First-principles data

Cd4S3Se (space group Pmn21, no. 31), aluminum on the cadmium site (site 1 of 3), site fraction 1/16
functional: HSE
calculated largest Eg near the Fermi energy: 1.950 eV
calculated occupied-unoccupied gap: 0.000 eV

IrTe5 (space group C2/m), (010) surface, 10.2 Å film
functional: MS1
vacuum work function: 4.79 eV

(010)-oriented Ga2SSe2 surface (space group Cm, no. 8), 11.3 Å thin film
functional: optPBE-vdW
calculated minimum direct band gap: 1.743 eV

GaMg2MnN4 (space group Pmn21, no. 31)
functional: WC
maximum spin magnetic moment on a single atom: 1.661 μ_B

GaInN8Sc6 (space group C2, no. 5)
functional: r²SCAN
electron band mass: 0.45 m_0

LaAgOSe (space group P4/nmm), (101) surface, 11.2 Å film
functional: HISS+SOC
calculated minimum direct band gap: 2.248 eV

BaInRh2 (space group R-3m, no. 166)
functional: HISS
calculated energy gap: 0.00 eV

(001)-oriented Mo2Ta5 surface (space group C2/m, no. 12), 7.2 Å thin film
functional: HSE
average DOS within approximately ±0.2 eV of the Fermi level: 0.791 states/eV per atom

(11-20)-oriented AsS2Y3 surface (space group P-3m1, no. 164), 3.9 Å thin film
functional: r²SCAN
surface energy: 1.19 J m-2

La8NP3Te4 (space group R-3m, no. 166), neutral tellurium interstitial, pure-element reservoirs, 32-atom supercell
functional: GGA-PBEsol
defect formation enthalpy ΔHf: -1.00 eV

(010)-oriented MgSeTe3Zn3 surface (space group Cm, no. 8), 8.5 Å thin film
functional: PET-OMAD-S (machine-learned potential)
surface energy: 0.26 J m-2

Li2TlAsS4 (space group I-42m), (100) surface, 6.6 Å film
functional: HSE12+SOC
remark: doubtful: it includes the strain energy of another functional's geometry
surface energy: 0.23 J m-2

YNi4Sb2 (space group P42/mnm), (001) surface, 10.0 Å film
functional: HSE
remark: doubtful: it includes the strain energy of another functional's geometry
surface energy: 1.45 J m-2

Ge2MgPdSr (space group I-4m2, no. 119)
functional: GGA-PBEsol
average DOS within approximately ±0.2 eV of the Fermi level: 0.336 states/eV per atom
GH: 43.02 GPa
aggregate Young's modulus Y (VRH): 107.8 GPa
elastic tensor component C11: 121.2 GPa
elastic tensor component C12: 36.81 GPa
elastic tensor component C13: 51.04 GPa

CrO6Sr2Ta (space group I4/m, no. 87), neutral vacant strontium site, 30-atom supercell
functional: r²SCAN
remark: not the ground state; doubtful: the run may have ended in a false, metastable or unconverged electronic or spin state
maximum spin magnetic moment on a single atom: 2.180 μ_B

La4AgAl (space group P4/mmm), neutral Al-on-La antisite (next to 4 Ag, 1 Al and 9 La), 24-atom cell, from the pure elements
functional: r²SCAN
defect formation enthalpy ΔHf: -0.18 eV